Computed values

r2SCAN run on CoZnIrO4 (P4122) finished: max. atomic spin moment m_s = 2.710 Bohr magnetons